Q: What does r2SCAN+rVV10 give for Cs2PtAs2 (space group Cmcm, No. 63)?
A: The density is 6.12 g/cm³, the energy above competing phases is -22 meV/atom and the cohesive energy is 3.41 eV/atom.

Q: What does DFT-r2SCAN give for K2GeTeO6 (space group R3, No. 146)?
A: The volume is 14.2 Å³ per atom.